DFT results

MnCuFe8Pd4Ni2 (I4/mmm) by DFT-r2SCAN (remark: doubtful: it includes the strain energy of another functional's geometry) → energy of mixing from MnFe4Pd2Ni and CuFe4Pd2Ni in the P4/mmm structure 35.68 meV/atom